hydroxylated (101) face of α-cristobalite SiO$_2$ with 4.9 OH nm⁻² present as single silanols, band of the rock of CH3 bonded to N (the 3rd highest in wavenumber of 3 such; 4 modes per cell) at the reacting site after the step O-H* + HfCp(NMe2)3 → O-Hf(C5H5)(NMe2)2* + HNMe2, simulation cell of 1.6 nm² by r2SCAN+rVV10 (remark: such values missed their lab check in r2SCAN+rVV10; the product may have lower forms) => harmonic wavenumber (intensity-weighted mean) 1082 cm-1, harmonic wavenumber with D in place of H 828 cm-1
otherwise H-terminated Si(110), band of the antisymmetric deformation of SiH3 bonded to Ge (mixed with the antisymmetric deformation of SiH3 bonded to Si; 2 modes per cell) at the reacting site after the step Si2H6(g) → SiH3* + SiH3* (at two bonded surface atoms (bare Si and bare Ge)), simulation cell of 1.3 nm² by rev-vdW-DF2 (remark: the product may have lower forms) => harmonic wavenumber (intensity-weighted mean) 914 cm-1